crystal  space group  system  functional  remark  result
VWO4  Cmmm, No. 65  -  DFT (r2SCAN)  -  energy of formation -2.40 eV/atom
BaV2TeO8  P21/c, No. 14  antisite vanadium on the Te sublattice  hybrid DFT (HSE06)  -  transition level above valence band (+1/0) 1.28 eV; transition level below conduction band (+1/0) 2.60 eV; transition level above valence band (0/-1) 2.30 eV; transition level below conduction band (0/-1) 1.58 eV
monoclinic hafnium oxide  P21/c, No. 14  S-Sn pair (S_O–Sn_Hf)  PBE0  S_O–Sn_Hf(+8) has rearranged away from the named sites; the host may rearrange around S_O–Sn_Hf(+8); S_O–Sn_Hf(+8) may not be converged; S_O(+8) may not be converged; a level of S_O–Sn_Hf may be missing  binding energy (positive if they attract) (S_O(+8) + Sn_Hf(0) → S_O–Sn_Hf(+8)) 0.03 eV
wurtzite ZnO  P63mc  Cu on Zn's site next to Ga on Zn's site  hybrid DFT (HSE06)  -  net spin moment (charge +1) 1 μB; net spin moment (charge 0) 0 μB
MnFeSi2(1 0 0) surface  P21, No. 4  terminated by Mn over Si  DFT (r2SCAN)  -  work function 4.28 eV
D019 Co3Pt(10-10) surface  -  terminated by Pt over Co  DFT (r2SCAN)  -  outer atoms move out from slab middle (Pt) -0.01 Å
GaTaF6  Fm-3m  (100) surface, ending in F over GaTaF4  DFT (r2SCAN)  -  filled surface states above valence top 0.43 eV; tensile surface stress averaged over directions 0.0 N/m
chalcopyrite cadmium tin arsenide  I-42d, No. 122  Cd–Sn exchange defect, charge: 0  r2SCAN+rVV10  -  energy to exchange two nearby atoms 0.77 eV
copper chromium diselenide(11-20) surface  R3m, No. 160  terminated by CuCrSe2 over CuCrSe2, from the bulk band edges  DFT (r2SCAN)  -  electron affinity 4.72 eV
Sr3SbP(0 1 0) surface  Pnma, No. 62  terminated by half a plane of SrSb over Sr  r2SCAN+rVV10  -  outer atoms move out from slab middle (Sr) 0.02 Å; outer atoms move out from slab middle (Sb) -0.29 Å
Ce2N2Se(01-11) surface  P-3m1, No. 164  terminated by N over Ce, from the bulk band edges  hybrid DFT (HSE06)  -  electron affinity 3.42 eV
AsS2  C2, No. 5  -  r2SCAN+rVV10  -  layer thickness between outermost nuclei 2.77 Å; layer spacing in the crystal 4.77 Å; shortest contact between layers 3.28 Å
ordered Hg0.8Cd0.2Te0.2Se0.8(1 0 1) surface  I-4m2, No. 119  terminated by Hg over Se and Hg  r2SCAN+rVV10  -  work function 4.58 eV
AuSbTe(1 1 0) surface  C2/c, No. 15  terminated by AuTe over Sb, from the bulk band edges  hybrid DFT (HSE06)  -  electron affinity 4.49 eV
Ti2VO6  P42/mnm  (110) surface, ending in 3 O over Ti4V2O6, from the bulk band edges  r2SCAN+U  -  ionization energy 6.60 eV
tin monoxide(1 1 1) surface  Cmce, No. 64  terminated by SnO over O  r2SCAN+rVV10  -  outer atoms move out from slab middle (O) -0.17 Å; outer atoms move out from slab middle (Sn) -0.06 Å